| Crystal | Symmetry | Method | Result | lab value |
|---|---|---|---|---|
| BaPdP | P213 | r2SCAN meta-GGA | density 6.34 g/cm3; energy relative to the most stable decomposition products -81 meV atom⁻¹; cohesive energy of the solid 4.28 eV per atom; DOS at E_F 0.31 per eV per atom | - |
| Cs2LiFeCl6 | Fm-3m | r2SCAN+rVV10 | density 3.55 g/cm3; energy relative to the most stable decomposition products 5 meV atom⁻¹; cohesive energy of the solid 3.50 eV per atom | - |
| LuScRh2 | Fm-3m | r2SCAN meta-GGA | density 10.07 g/cm3; energy relative to the most stable decomposition products 15 meV atom⁻¹; cohesive energy of the solid 5.84 eV per atom; DOS at E_F 0.30 per eV per atom | - |
| TaVRe2 | Fm-3m | r2SCAN meta-GGA | density 16.66 g/cm3; energy relative to the most stable decomposition products 62 meV atom⁻¹; cohesive energy of the solid 7.34 eV per atom; DOS at E_F 0.27 per eV per atom | - |
| Na2MgH4 | Fd-3m | r2SCAN meta-GGA | density 1.33 g/cm3; energy relative to the most stable decomposition products 52 meV atom⁻¹ | - |
| PdAu2O4 | Cmmm | r2SCAN meta-GGA | density 8.95 g/cm3; cohesive energy of the solid 3.45 eV per atom | - |
| Li2GeO3 | Cmc21 | r2SCAN meta-GGA | density 3.53 g/cm3; energy relative to the most stable decomposition products 5 meV atom⁻¹; cohesive energy of the solid 4.72 eV per atom | density = 3.53 g/cm³ (294 K) |
| Cs3Li3BiSb | R3m | r2SCAN meta-GGA | density 3.80 g/cm3; energy relative to the most stable decomposition products 38 meV atom⁻¹; cohesive energy of the solid 2.05 eV per atom | - |
| Ti2O3S | Cm | r2SCAN meta-GGA | density 3.40 g/cm3; energy relative to the most stable decomposition products 27 meV atom⁻¹; cohesive energy of the solid 6.32 eV per atom; DOS at E_F 0.00 per eV per atom | - |
| CaCdGe | P4/nmm | DFT (PBE) | density 5.14 g/cm3; energy relative to the most stable decomposition products 55 meV atom⁻¹; cohesive energy of the solid 2.58 eV per atom; DOS at E_F 0.22 per eV per atom | - |
| LaY2Si | R-3m | DFT (PBEsol) | density 4.97 g/cm3; DOS at E_F 1.03 per eV per atom | - |
| SrS7O22 | P1 | r2SCAN+rVV10 | density 2.56 g/cm3; energy relative to the most stable decomposition products 31 meV atom⁻¹; cohesive energy of the solid 4.29 eV per atom | - |
| Y2ONF | P-3m1 | r2SCAN+rVV10 | density 5.46 g/cm3; energy relative to the most stable decomposition products 92 meV atom⁻¹; cohesive energy of the solid 6.73 eV per atom | - |
| LiNiF4 | Cmmm | r2SCAN meta-GGA | density 3.93 g/cm3; energy relative to the most stable decomposition products 7 meV atom⁻¹; cohesive energy of the solid 4.01 eV per atom | - |
| Mg2PdIn2 | P4/mmm | r2SCAN+rVV10 | density 6.34 g/cm3; energy relative to the most stable decomposition products 34 meV atom⁻¹; cohesive energy of the solid 3.03 eV per atom; DOS at E_F 0.29 per eV per atom | - |
| Li3Sr2Cu2N3 | Cmmm | r2SCAN meta-GGA | density 4.08 g/cm3; energy relative to the most stable decomposition products 31 meV atom⁻¹; cohesive energy of the solid 3.54 eV per atom | - |